At the DFT-r2SCAN level, orthorhombic Ag3 Ba2 Zn2 (Cmcm) shows a resistivity–mean free path product along the worst axis of 30.2 ×10⁻¹⁶ Ω m². At the r2SCAN+rVV10 level, orthorhombic C3H5NO2SZn (P212121) shows a stiffness matrix element C11 of 35.6 GPa, a stiffness matrix element C12 of 11.7 GPa, a stiffness matrix element C13 of 15.1 GPa, a stiffness matrix element C22 of 51.2 GPa, a stiffness matrix element C23 of 15.5 GPa and a stiffness matrix element C33 of 51.9 GPa. At the DFT-r2SCAN level, Y2TiIr4Ga3 (P-4m2) shows an Y-site V_zz of 0.75 ×10²¹ V/m², an asymmetry parameter of the electric field gradient at Y of 0.58, a Ti-site V_zz of 0.37 ×10²¹ V/m², an asymmetry parameter of the electric field gradient at Ti of 0.00, a Ti quadrupolar coupling constant C_Q (absolute value) of 2.22 MHz and a highest Ti NQR frequency of 0.477 MHz. At the r2SCAN+rVV10 level, monoclinic copper hydroxyfluoride (P21/c) shows a stiffness matrix element C46 of -13.4 GPa. According to DFT-r2SCAN, Ta2Ru3Pd3 (Pmmm) has an imaginary dielectric function ε_2 (interband only) at 3 eV of 29 and an imaginary dielectric function ε_2 (interband only) at 5 eV of 10. At the DFT-r2SCAN level, cubic Be1 Cr4 Cu1 S8 (F-43m) shows an unscreened plasma energy of the conduction electrons of 1.20 eV, a lowest plasmon energy ħω_pl of 21.04 eV, an absorptance averaged over the solar spectrum in the opaque limit of 70 %, a T_lum (film thickness 10 nm) of 46 % and an absorptive part ε_2 of the interband dielectric function averaged from 800 to 2500 nm of 3.5. According to r2SCAN+U, triclinic Ba2 Cu1 F14 Mg1 Sb2 (P-1) has an average Bader volume of Ba of 24.7 Å^3, an average Bader volume of Cu of 9.7 Å^3, an average Bader volume of Mg of 4.9 Å^3, an average Bader volume of Sb of 16.1 Å^3 and an average Bader volume of F of 14.8 Å^3. At the DFT-r2SCAN level, Y4Mg3Pd (P4/mmm) shows an optical dielectric constant (real part, 633 nm) of -3.0 and an Im(ε) at 633 nm of 14. According to DFT-r2SCAN, monoclinic Ca1 S6 Sc5 (C2/m) has a stiffness matrix element C44 of 79.9 GPa, a stiffness matrix element C55 of 80.1 GPa, a stiffness matrix element C66 of 59.5 GPa, a stiffness matrix element C15 of -28.7 GPa, a stiffness matrix element C25 of 30.1 GPa and a stiffness matrix element C35 of -0.3 GPa. According to DFT-r2SCAN, Sr2CaBN3 (P4/mmm) has a stiffness matrix element C11 of 152 GPa, a stiffness matrix element C12 of 37.4 GPa, a stiffness matrix element C13 of 50.9 GPa, a stiffness matrix element C33 of 106 GPa, a stiffness matrix element C44 of 11.6 GPa and a stiffness matrix element C66 of 54.7 GPa. According to DFT-r2SCAN, orthorhombic Ba1 Ge1 Pt3 Si1 (Cmcm) has a formation energy per atom of -0.82 eV/atom. According to r2SCAN+rVV10, Tl2Pb2USe6 (C2/m) has a Tl-site V_zz of -4.18 ×10²¹ V/m², an asymmetry parameter of the electric field gradient at Tl of 0.40, a Pb-site V_zz of -3.13 ×10²¹ V/m², an asymmetry parameter of the electric field gradient at Pb of 0.57, a U-site V_zz of 3.99 ×10²¹ V/m² and an asymmetry parameter of the electric field gradient at U of 0.14. According to DFT-r2SCAN, ErCo(CN)6 (P63/mmc) has an average Bader volume of Er of 14.2 Å^3, an average Bader volume of Co of 7.7 Å^3, an average Bader volume of C of 10.4 Å^3 and an average Bader volume of N of 21.4 Å^3. At the DFT-r2SCAN level, Ca3Pd2Zn2As4 (P-3m1) shows a mean atoms-in-molecules (AIM) charge on Ca of 1.46 e, a mean atoms-in-molecules (AIM) charge on Pd of -0.64 e, a mean atoms-in-molecules (AIM) charge on Zn of 0.56 e and a mean atoms-in-molecules (AIM) charge on As of -1.05 e. According to DFT-r2SCAN, tetragonal Ce1 Cr1 H1 N2 (P4/mmm) has an average volume per atom of 10.3 Å3/atom. At the DFT-r2SCAN level, Rh3Pd (P4/mmm) shows an optical dielectric constant (real part, 633 nm) of -34 and an Im(ε) at 633 nm of 28.